PET-MAD-S 1.6 (machine-learned potential) predicts that the (101) face of Hf-Zn compound Hf₃Zn₂ (No. 123) (d_slab = 9.5 Å) has a surface formation energy of 2.01 J/m².
DFT (PBEsol) gives the (100) face of Cd₄HgSeTe₄ (No. 44) (d_slab = 9.1 Å) a surface formation energy of 0.24 J/m².
DFT (r2SCAN) predicts that the (001) face of Ir-Al compound Ir₅Al₆ (No. 71) (d_slab = 19.0 Å) has a surface formation energy of 1.89 J/m².
r2SCAN+SOC predicts that the (100) face of Ti₅Te (titanium telluride) (No. 65) (d_slab = 8.1 Å) has a surface formation energy of 1.54 J/m².
PET-OMat-S (machine-learned potential) predicts that the (100) face of Ag-Zn-Ga compound Ag₂Zn₈Ga (No. 12) (d_slab = 13.4 Å) has a surface formation energy of 0.84 J/m².
SevenNet-l3i5 (machine-learned potential) predicts that the (100) face of ordered Pt₂Ge₀.₂Si₀.₈ (No. 12) (d_slab = 10.2 Å) has a surface formation energy of 1.17 J/m².
PET-MAD-S 1.6 (machine-learned potential) gives the (10-10) face of Y-Pt-In-Al compound Y₂Pt₄InAl (No. 164) (d_slab = 7.7 Å) a surface formation energy of 1.77 J/m².
SevenNet-0 (machine-learned potential) predicts that the (010) surface of FePd6Au5 (Cmmm) (6.0 Å film) has a surface formation energy of 1.15 J/m².